Al(CH3CH(CH2)CH3)3 adsorbed on Al-terminated RuAl(100) precovered with 1.2 chd per nm², 1.61 nm² cell, chd: 1,3-cyclohexadiene / optB88-vdW//rev-vdW-DF2 (remark: the same calculation in rev-vdW-DF2 missed its lab check on clean surfaces) / binding energy to the surface (negative if bound) -1.33 eV
N2H4* → NH2NH* + H* on Mo(110) already carrying 4.5 × 10¹⁴ N(CH3)2/cm², in-plane cell area 1.12 nm² / harmonic transition-state theory on RPBE//rev-vdW-DF2 (remark: the layer rearranges into a higher form than its reference, and a lower one may exist; any barrier to entering the layer is left out) / log10 of the reactive sticking probability at 300 °C, assuming no blocking by the layer -12.8
bare Cu(100) slab, Al atom (in C2H6Al; bonded to 2 C, and to 4 Cu of the surface) of the adsorbed product of the step AlMe3 → AlMe2* + Me*, coverage 0.99 per nm² / RPBE ΔSCF on r²SCAN+rVV10 geometries (remark: not checked against measurements; the product may have lower forms) / core-level Al 2p3/2 binding-energy shift (relative to Al bonded to 3 C in gaseous AlMe3, after adding the adsorbate-free surface's work function) -2.51 eV
interstitial H in a non-crystalline In-Ga-Zn mixed oxide (In:Ga:Zn = 2:1:3 by moles of metal), 162-atom sample no. 7 / HSE06 + transition-state theory with r²SCAN prefactors (remark: a learned potential made the glass; the activation energy is too high, to judge by measurements) / log10 defect diffusivity (cm²/s), 100 °C, EF at conduction band minimum, trapping at q = -1 -17.2 / log10 defect diffusivity (cm²/s), 200 °C, EF at conduction band minimum, trapping at q = -1 -14.0 / log10 defect diffusivity (cm²/s), 300 °C, EF at conduction band minimum, trapping at q = -1 -11.9
InGaZnO4 (space group P2/m), Ga on Zn's site next to W on In's site, with its cations ordered, on the In site with 6 O neighbours at a mean 2.19 Å, net spin 1 μB at charge +3 and 2 μB at charge +2 / DD-r²SCAN (remark: the pair isn't bound at some charges; the carrier changes its orbital on the way; from an extrapolated curve; such barriers missed their lab check, and real ones can be far lower) / height of the crossing point above the initial-state minimum in the configuration coordinate diagram, electron capture at q = +3 0.01 eV / Eb,p (classical, CC diagram, q = +2 before capture) 0.89 eV
TS of the protolysis TiBr2Cl2(g) + HCl(g) → TiBrCl3(g) + HBr(g), singlet path / ωB97X-D3(BJ) / d(Ti–Br) of the breaking bond 2.64 angstrom / Mayer bond order of the scissile titanium–bromine bond 0.65 / d(H–Cl) of the breaking bond 1.54 angstrom / Mayer bond order of the scissile hydrogen–chlorine bond 0.46 / length of the forming Ti–Cl bond 2.43 angstrom / Ti–Cl Mayer bond order (forming bond) 0.68
gaseous MoOCl(OH), name: chloro(hydroxo)oxomolybdenum / G0W0@ωB97X-D3(BJ)//ωB97X-D3(BJ) (remark: not checked against measurements) / electron binding energy of occupied level 13, numbered downward from the highest with degenerate levels taken together 14.5 eV / electron binding energy of occupied level 14, numbered downward from the highest with degenerate levels taken together 17.9 eV / electron binding energy of occupied level 15, numbered downward from the highest with degenerate levels taken together 24.3 eV / electron binding energy of occupied level 16, numbered downward from the highest with degenerate levels taken together 28.5 eV / electron binding energy of occupied level 17, numbered downward from the highest with degenerate levels taken together 31.1 eV
GaAs (space group No. 216), Mn_Ga at the (111) CTB, a rotation twin, charge -1 / r²SCAN (VASP) / net atomic charge of Mn from Bader analysis, site nearest the fault plane 0.9 e / d_min(Mn–As) at the site closest to the fault plane 2.487 angstrom / off-center displacement of Mn at the site closest to the fault plane 0.01 angstrom / net atomic charge of Mn from Bader analysis, far from the fault 0.9 e / smallest manganese–arsenic separation well away from the fault 2.483 angstrom / off-site shift Δr(Mn) at a site remote from the fault 0.02 angstrom
adlayer of ZrCp on Al-terminated D023-ZrAl3(110), 2.45 nm² cell / r²SCAN+rVV10//rev-vdW-DF2 (remark: not checked against measurements) / mean reaction energy per adsorbate for forming the adlayer from Zr(s), CH4(g) and H2(g), at 3.7 nm⁻² 4.33 eV / mean reaction energy per adsorbate for forming the adlayer from Zr(s), CH4(g) and H2(g), at 4.1 nm⁻² 4.54 eV
RhSi (space group No. 62), vacancy-mediated silver diffusion, on Si's site, paired with a vacancy of Si, axes b < a < c / optB86b-vdW on r²SCAN geometries (remark: not checked against measurements; activation energies built on it missed their lab check) / diffusion barrier along [010] 0.84 eV / upper bound on the barrier to 3D long-range migration, Em 1.97 eV / highest saddle-point energy for solute jumps, relative to the most stable solute–vacancy pair 0.25 eV
β-Si3N4(0001) with 6.0 NH2/nm² and 6.0 NH/nm², band of the antisymmetric N-H stretch of weakly hydrogen-bonded NH2 bonded to Hf and Si (2 modes per cell) at the reacting site after the step N-HfCl3* + N2H4 → N-HfCl2(NHNH2)* + HCl (earlier: HfCl4 binds at N-H and loses Cl as HCl), 1.5 nm² cell / r²SCAN+rVV10 (remark: not checked against measurements; the product may have lower forms) / absolute IR intensity A per cell (E-field perpendicular to the surface) 13 km/mol
wurtzite GaN (space group No. 186), boron substitutional on gallium next to a sulfur substitutional on nitrogen, charge +1, Cs symmetry, local vibrational mode: the 2nd highest of 8 / RPBE at r²SCAN's lattice / harmonic wavenumber 807 1/cm
rock salt Zn0.67Mg0.33O with Ca on 16.7% of the cation sites, stress-free, one quasi-random Zn24Mg16Ca8O48 cell / r²SCAN+rVV10 / cell volume normalized per cation site 20.35 Å3
alpha-Al2O3, magnesium substitutional on aluminum next to a nitrogen substitutional on oxygen, charge 0, spin 1, about C1 symmetry, nucleus: O with 3 Al at 1.83 to 1.94 Å and 1 Mg at 2.07 Å, 2.7 Å from the atom with the most spin / r²SCAN on HSE06 geometries (remark: in a test radical the isotropic part was over 25% off the all-electron value) / ¹⁷O isotropic hyperfine coupling constant -7.15 MHz / axial component of the ¹⁷O hyperfine tensor, (A∥ − A_iso)/2 -5.67 MHz
bare In0.5Ga0.5As(110), C atom (bonded to H and 2 C) of intact adsorbed acetylacetone (enol), coverage 0.69 per nm² / r²SCAN+rVV10 (remark: the alloy is an ordered stand-in) / interatomic distance between bonded C and H atoms 1.08 angstrom / minimum C–C bond length 1.38 angstrom / C-C bond length (max) 1.41 angstrom / height relative to the topmost heavy atom of the surface before adsorption 2.9 angstrom
reaction Cu(CF3C(O)CC(CF3)O)(hfac)* → Cu(hfac)* + CF3C(O)CC(CF3)O* on Al/Cu-terminated η2-CuAl(001) (axes b < c < a), hfac: hexafluoroacetylacetonate / r²SCAN+rVV10//rev-vdW-DF2 (remark: this method puts whole depositions too far uphill) / surface reaction energy ΔE, each adsorbate in its own cell -0.52 eV